Calculated properties

| formula | space group | method | bulk modulus [GPa] |
|---|---|---|---|
| GdAgTi2O6 | Cmc21 | r2SCAN meta-GGA | 132 |
| Al6O3(PO4)4 | C2 | r2SCAN meta-GGA | 46 |
| TaSiP | P4/nmm | r2SCAN meta-GGA | 185 |
| Pt2ThSe4 | Cc | r2SCAN+rVV10 | 54 |
| ReO<sub>2</sub> | Pbcn | r2SCAN+rVV10 | 300 |
| ZnBe5O6 | P31m | r2SCAN meta-GGA | 209 |
| LaPa7O19 | R3m | r2SCAN meta-GGA | 198 |
| La3Ti2Ge4N11 | Pc | r2SCAN meta-GGA | 97 |